DFT results

At the DD-RSH-CAM level, Gd on Al's site in α-Al2O3 in R-3c (remark: a charge may not be stable; the carriers may be the host's own) shows a zero-phonon line (ZPL) for electron capture at q = +1 of 8.18 eV, a reorganization energy for electron capture by the q = +1 defect of 2.00 eV, a mean phonon energy ħω for electron capture at q = +1 of 78 meV, a Huang–Rhys factor S (lower bound, electron capture, q = +1) of 25.8, a classical barrier for nonradiative electron capture in the +1 charge state of 4.78 eV and a luminescence peak if a centre of charge +1 captures an electron radiatively of 6.18 eV. At the r2SCAN with HSE06 band edges level, interstitial Cl in β-Ga2O3 in C2/m (remark: a lower state may be missing) shows an E_ZPL (hole capture, initial charge -1) of 2.47 eV, a Franck–Condon shift for hole capture at charge -1 of 1.28 eV, an average vibrational quantum for hole capture by a center of charge -1 of 40 meV, a lower-bound estimate of the Huang–Rhys parameter S for hole trapping in charge state -1 of 32.1, a classical hole capture barrier (q = -1) of 0.27 eV and a full width at half maximum of the emission band at 300 K for hole capture at charge -1 of 0.66 eV. At the r2SCAN with HSE06 band edges level, a substitutional Re atom in diamond cubic silicon in Fd-3m shows a zero-phonon line (ZPL) for electron capture at q = 0 of 0.66 eV. According to DD-RSH-CAM, K replacing Ga in indium gallium zinc oxide in R3m has a zero-phonon line (ZPL) for electron capture at q = -1 of 1.55 eV, a reorganization energy for electron capture by the q = -1 defect of 1.31 eV, a mean phonon energy ħω for electron capture at q = -1 of 42 meV, a Huang–Rhys factor S (lower bound, electron capture, q = -1) of 31.2 and a classical barrier for nonradiative electron capture in the -1 charge state of 0.01 eV. At the DD-RSH-CAM level, Zn replacing B in zinc-blende boron phosphide (remark: a charge may not be stable; this method missed its lab check on levels) shows a zero-phonon line (ZPL) for electron capture at q = 0 of 1.40 eV. At the HSE level, Li at an interstitial site in zirconium silicate in I41/amd (remark: a lower state may be missing; this method missed its lab check on levels) shows an E_ZPL (hole capture, initial charge 0) of 5.77 eV, a Franck–Condon shift for hole capture at charge 0 of 0.89 eV, an average vibrational quantum for hole capture by a center of charge 0 of 92 meV, a lower-bound estimate of the Huang–Rhys parameter S for hole trapping in charge state 0 of 9.7, a classical hole capture barrier (q = 0) of 6.73 eV and a free-to-bound emission peak (radiative hole capture, initial q = 0) of 4.89 eV. According to r2SCAN with HSE06 band edges, interstitial C in zinc-blende GeSi in F-43m (remark: a lower state may be missing) has a zero-phonon line (ZPL) for electron capture at q = +1 of 0.74 eV, a reorganization energy for electron capture by the q = +1 defect of 0.13 eV, a mean phonon energy ħω for electron capture at q = +1 of 47 meV, a Huang–Rhys factor S (lower bound, electron capture, q = +1) of 2.8, a classical barrier for nonradiative electron capture in the +1 charge state of 0.69 eV and a spectral width of the emission at T = 300 K (e⁻ capture, initial q = +1) of 0.22 eV. At the DD-RSH-CAM level, K replacing Mg in B1 magnesium oxide (remark: this method missed its lab check on levels) shows a zero-phonon line (ZPL) for electron capture at q = 0 of 6.50 eV, a reorganization energy for electron capture by the q = 0 defect of 1.46 eV, a mean phonon energy ħω for electron capture at q = 0 of 68 meV, a Huang–Rhys factor S (lower bound, electron capture, q = 0) of 21.6, a classical barrier for nonradiative electron capture in the 0 charge state of 4.35 eV and a luminescence peak if a centre of charge 0 captures an electron radiatively of 5.04 eV. According to r2SCAN+rVV10 with HSE06 band edges, Sb replacing Cd in wurtzite cadmium sulphide has a zero-phonon line (ZPL) for electron capture at q = +2 of 1.83 eV, a reorganization energy for electron capture by the q = +2 defect of 0.39 eV, a mean phonon energy ħω for electron capture at q = +2 of 36 meV, a Huang–Rhys factor S (lower bound, electron capture, q = +2) of 10.9, a classical barrier for nonradiative electron capture in the +2 charge state of 1.34 eV and a spectral width of the emission at T = 300 K (e⁻ capture, initial q = +2) of 0.36 eV. At the r2SCAN with HSE06 band edges + a polaron self-interaction correction level, K replacing Hf in monoclinic hafnia shows a zero-phonon line (ZPL) for electron capture at q = -2 of 3.81 eV, a reorganization energy for electron capture by the q = -2 defect of 1.31 eV, a mean phonon energy ħω for electron capture at q = -2 of 62 meV, a Huang–Rhys factor S (lower bound, electron capture, q = -2) of 21.2, a classical barrier for nonradiative electron capture in the -2 charge state of 1.19 eV and a spectral width of the emission at T = 300 K (e⁻ capture, initial q = -2) of 0.74 eV. At the DD-RSH-CAM level, Fe on Si's site in α-quartz SiO2 in P3221 (remark: this method missed its lab check on levels) shows a zero-phonon line (ZPL) for electron capture at q = 0 of 7.31 eV, a reorganization energy for electron capture by the q = 0 defect of 1.68 eV, a mean phonon energy ħω for electron capture at q = 0 of 88 meV, a Huang–Rhys factor S (lower bound, electron capture, q = 0) of 19.0, a classical barrier for nonradiative electron capture in the 0 charge state of 4.73 eV and a luminescence peak if a centre of charge 0 captures an electron radiatively of 5.63 eV. At the r2SCAN with HSE06 band edges level, Ni replacing B in c-boron nitride (remark: this method missed its lab check on levels) shows an E_ZPL (hole capture, initial charge -1) of 3.15 eV, a Franck–Condon shift for hole capture at charge -1 of 0.47 eV, an average vibrational quantum for hole capture by a center of charge -1 of 118 meV, a lower-bound estimate of the Huang–Rhys parameter S for hole trapping in charge state -1 of 4.0, a classical hole capture barrier (q = -1) of 3.85 eV and a full width at half maximum of the emission band at 300 K for hole capture at charge -1 of 0.56 eV. At the DD-RSH-CAM level, Ni replacing In in ordered In0.125Al0.875N in Cm (ordered alloy) (remark: this method missed its lab check on levels) shows a zero-phonon line (ZPL) for electron capture at q = 0 of 2.86 eV, a reorganization energy for electron capture by the q = 0 defect of 0.81 eV, a mean phonon energy ħω for electron capture at q = 0 of 89 meV, a Huang–Rhys factor S (lower bound, electron capture, q = 0) of 9.1, a classical barrier for nonradiative electron capture in the 0 charge state of 1.29 eV and a luminescence peak if a centre of charge 0 captures an electron radiatively of 2.04 eV. According to HSE, interstitial F in Cu2O in Pn-3m (remark: a lower state may be missing; this method missed its lab check on levels) has a zero-phonon line (ZPL) for electron capture at q = 0 of 1.22 eV, a reorganization energy for electron capture by the q = 0 defect of 0.25 eV, a mean phonon energy ħω for electron capture at q = 0 of 57 meV, a classical barrier for nonradiative electron capture in the 0 charge state of 0.94 eV, a luminescence peak if a centre of charge 0 captures an electron radiatively of 0.97 eV and a spectral width of the emission at T = 300 K (e⁻ capture, initial q = 0) of 0.31 eV. At the r2SCAN with HSE06 band edges level, Fe at an interstitial site in monoclinic zirconium dioxide (remark: a lower state may be missing) shows a zero-phonon line (ZPL) for electron capture at q = +3 of 3.03 eV, a reorganization energy for electron capture by the q = +3 defect of 0.83 eV, a mean phonon energy ħω for electron capture at q = +3 of 69 meV, a Huang–Rhys factor S (lower bound, electron capture, q = +3) of 12.1, a classical barrier for nonradiative electron capture in the +3 charge state of 1.47 eV and a spectral width of the emission at T = 300 K (e⁻ capture, initial q = +3) of 0.60 eV. According to HSE, Ge replacing Ca in α-calcium fluoride (remark: a charge may not be stable) has an E_ZPL (hole capture, initial charge -1) of 8.01 eV, a Franck–Condon shift for hole capture at charge -1 of 2.59 eV, an average vibrational quantum for hole capture by a center of charge -1 of 34 meV, a lower-bound estimate of the Huang–Rhys parameter S for hole trapping in charge state -1 of 75.7, a classical hole capture barrier (q = -1) of 2.83 eV and a free-to-bound emission peak (radiative hole capture, initial q = -1) of 5.42 eV.